Compound	Space group	System	Theory	Remark	Result
non-polar orthorhombic (Pbcn) HfO2 with La on 3.12% of the cation sites and H on 1.56% of the anion sites	-	stress-free, one quasi-random Hf31LaO63H cell	HSE06 on r2SCAN+rVV10 geometries	not checked against measurements	computed energy band gap (counting any defect levels) 6.33 eV
hexafluoroacetylacetone (enol) adsorbed on fluorinated rutile TiO2(110), with 5.2 terminal F and 5.2 bridging F per nm²	-	coverage 0.87 per nm², intact	r2SCAN+rVV10	the surface is metastable, as it has a lower form	total Bader charge summed over the adsorbate atoms, net of nuclear charge 0.01 e; adsorption-induced change in vacuum level, ΔE_vac -0.08 eV
reaction Mo(PhEt)2* → Mo(cyclo[C(CHCH3)CHCHCHCHCH])(PhEt)* + H* on Mo(321) precovered with 0.6 PhEt per nm²	-	1.67 nm² cell, PhEt: ethylbenzene	harmonic transition-state theory on r2SCAN+rVV10//rev-vdW-DF2	the same calculation in rev-vdW-DF2 missed its lab check on clean surfaces' barriers; any barrier to entering the layer is left out; may be too fast, as any rise to the separated fragments isn't counted	log10 of the probability of reaction per impinging gas molecule at 300 °C, provided the layer does not block it 0.0
reaction Cu(cod)* → Cu* + cod* on Al/Cu-terminated θ-CuAl2(101)	-	cod: 1,5-cyclooctadiene	rev-vdW-DF2	this method puts whole depositions too far uphill	reaction energy for separately adsorbed reactants and products 0.05 eV
interfacial In in the Mo(110)/Ti-TiN(111) coincidence interface (Ti-terminated TiN)	-	one solute atom per 0.98 nm², matched at 14:13 surface cells, rotated by 0.8°, TiN strained by 0.2% and -2.7%	RPBE	the same calculation in r2SCAN missed its lab check; an idealized interface, with no sites tried inside the TiN	Rice-Wang change in work of separation per solute atom, solute on the TiN fracture surface (negative if embrittling) -1.14 eV
zinc oxide (ZnO)	-	point defect Pb_Zn, charge +1, spin 1/2, about C3v symmetry	DD-PBE0 on HSE06 geometries	-	N↑ − N↓ summed over all O atoms 0.76 electrons; N↑ − N↓ summed over all Pb atoms 0.22 electrons; N↑ − N↓ summed over all Zn atoms 0.03 electrons
wurtzite GaN	P63mc	Mn on Ga's site next to S on N's site, charge +1, spin 2, about Cs symmetry, nucleus: Ga with 4 N at 1.94 to 1.96 Å, 3.29 Å from the atom with the most spin, mean of 2 alike	DD-PBE0 on HSE06 geometries	the sign means little, as η is near 1	nuclear quadrupole coupling constant (NQCC) of gallium-69 4.22 MHz
aluminum nitride (AlN)	-	C_N–Ti_Al pair, charge -1, spin 1/2, about Cs symmetry, nucleus: Al with 4 N at 1.85 to 1.90 Å, 3.14 Å from the atom with the most spin, mean of 2 alike	r2SCAN on HSE06 geometries	the sign means little, as η is near 1	²⁷Al nuclear quadrupole coupling constant (NQCC) 2.77 MHz